Simulation summary

* scandium(III) telluride (Sc<sub>2</sub>Te<sub>3</sub>) (#42): r2SCAN+D3(BJ) harmonic mean of the directional hole effective masses 0.335 mₑ
* AgGaGeSe<sub>4</sub> (#82): GAM harmonic mean of the directional hole effective masses 1.199 mₑ
* AuAsSe<sub>4</sub> (#15): PBEsol harmonic mean of the directional hole effective masses 0.571 mₑ
* RbKLiP (#11): PBEsol (remark: doubtful) harmonic mean of the directional hole effective masses 3.246 mₑ
* CuAl<sub>3</sub>As<sub>2</sub>Te<sub>2</sub> (#115): SCAN+rVV10 harmonic mean of the directional hole effective masses 0.312 mₑ
* SrO2 (C2/c), +0.75% shear strain between [010] and [001]: r2SCAN (remark: doubtful: the differences between the cells may be largely numerical noise or rounding) harmonic mean of the directional hole effective masses 1.833 mₑ
* ScAl3N4 (R3m), -2.25% biaxial strain in the (11-20) plane: PBEsol (remark: doubtful) harmonic mean of the directional hole effective masses 1.074 mₑ
* C<sub>4</sub>H<sub>12</sub>F<sub>4</sub>O<sub>2</sub>Se<sub>2</sub>Sn<sub>2</sub> (#2), uniaxially strained by +1.2% along [100]: HSE06+D3 (remark: doubtful: the cell may not be fully relaxed) harmonic mean of the directional hole effective masses 2.322 mₑ, E<sub>strained</sub> − E<sub>unstrained</sub> -0.109 meV per atom, applied uniaxial stress (σ > 0 for tension) 0.135 GPa